Simulation summary

At the DFT-PBE level, the epsilon-Ti2N(100) surface (P4_2/mnm) (d_slab = 4.9 Å) shows a work function of 3.09 eV.

At the PW91 level, the Pt2Mo-type VNi2(010) surface (d_slab = 8.9 Å) (remark: doubtful: it includes the strain energy of another functional's geometry) shows a surface energy of 2.85 J/m².